DFT results

Task: estimate the HSE06 result for YCuSnSe₂S in No. 9 (remark: doubtful: it includes the strain energy of another functional's geometry).
Answer: YCuSnS₃–YCuSnSe₃ mixing energy (Ama2 endmembers as reference) 5.150 meV/atom